Calculated properties

Ti2VO6 (space group P42/mnm); r²SCAN+U; magnetic moment per atom: 0.00 μB/atom
mercury niobium sulfide (HgNbS$_{2}$) (space group P6$_{3}$/mmc, hexagonal); r²SCAN+rVV10; heat of formation: -0.92 eV/atom